DFT results

According to r2SCAN+rVV10, a free-standing (101) film of 6 cation layers cut from tetragonal (P42/nmc) HfO2 (indexed on a 3.6 × 3.6 × 5.2 Å cell, bare, doped with 2 Al for Hf and 1 O vacancy per 45 Å² cell, dopants in the outermost cation layer) (remark: not checked against measurements; the doped film is only metastable) has a mean effective co-ordination number of aluminum of 4.35, an average length of the bonds formed by aluminum of 1.825 angstrom, an average Bader charge on the aluminum atoms of 2.48 e, a minimum Al–Al separation of 2.81 angstrom, a smallest separation between aluminum and a vacant oxygen site of 2.49 angstrom and an average bond vector change in regions remote from the dopants of 0.02 angstrom.
At the r2SCAN+rVV10 level, an unsupported (-111) nanosheet comprising 6 cationic layers of m-ZrO2 (P21/c) (bare, doped with 2 Al for Zr and 1 O vacancy per 44 Å² cell, dopants in the second cation layer) (remark: not checked against measurements) shows a mean effective co-ordination number of aluminum of 5.45, an average length of the bonds formed by aluminum of 1.897 angstrom, an average Bader charge on the aluminum atoms of 2.52 e, a minimum Al–Al separation of 3.20 angstrom, a smallest separation between aluminum and a vacant oxygen site of 2.39 angstrom and an average bond vector change in regions remote from the dopants of 0.10 angstrom.